First-principles data

crystal	symmetry	functional	remark	E_form [eV per atom]	lab value
V2ZrCo3	P4/mmm	r²SCAN	doubtful	-0.2	-
B2 CoFe	Pm-3m	RPA@PBEsol	doubtful: it includes the strain energy of another functional's geometry	-0.1	-
VCrIr6	P4/mmm	OFR2	-	-0.4	-
Pb2Hg6Se4Te3S	Fmm2	r²SCAN	-	-0.2	-
Ta3Si5C8	P3m1	r²SCAN	-	-0.1	-
Mn3SO8	P2	r²SCAN	not the ground state	-1.6	-
Hg2OS	I-42d	GGA-PBEsol	-	-0.2	-
Sc2NAs	R-3m	r²SCAN	-	-1.7	-
Ta3NbAl12	Im-3m	rev-vdW-DF2	-	-0.2	-
CsNaTlBi	R3m	r²SCAN+D4	-	-0.4	-
Mg6Si2NF	Fm-3m	WC	-	-0.8	-
NaIn2I3	Immm	HSE	-	-0.9	-
Cs2ZrI3Cl3	Fmm2	r²SCAN	-	-2.0	-
MoCo5	Cmmm	GGA-PBEsol	-	0.0	-
Ni2SiSe4	Fd-3m	TPSS	doubtful: it includes the strain energy of another functional's geometry	-0.2	-
Pt2Sn5	R-3m	BEEF-vdW	doubtful: it includes the strain energy of another functional's geometry	-0.3	-
potassium fluoroselenite	P21/m	SevenNet-0 (machine-learned potential)	-	-1.6	-
orthorhombic antimony trisulfide	-	rev-vdW-DF2	-	-0.4	formation enthalpy = -36 kcal/mol (298 K)
sulfur dioxide	I41/amd	RPA@r²SCAN	-	0.2	-
SrHfSb	I4/mmm	SevenNet-l3i5 (machine-learned potential)	-	-0.6	-
PbGe2Se3	P21/m	GGA-PBEsol	-	-0.3	-
C20H18	C2	r²SCAN+D4	-	0.0	-
Ta3NbC5	Cm	r²SCAN	-	-0.2	-
HfMn2Ga4	Immm	r²SCAN	doubtful	-0.2	-
MgZr3Pt2	P4/mmm	MS-PBEl	-	-0.7	-
Tl6OSe2	P-3m1	WC	doubtful: it includes the strain energy of another functional's geometry	-0.4	-
Ba2Bi2S7	Imma	MACE-MPA-0 (machine-learned potential)	-	-0.7	-
MoRu2Zn	Fm-3m	SCAN	-	-0.1	-
TiCo3Ni2	Amm2	GGA-PBEsol	-	-0.1	-
Lu4Sn3GeO14	R-3m	GGA-PBEsol	-	-2.7	-
MgHfPb2O6	F-43m	HSE	-	-1.7	-
Au6Mn5	Immm	MACE-MPA-0 (machine-learned potential)	not the ground state	0.0	-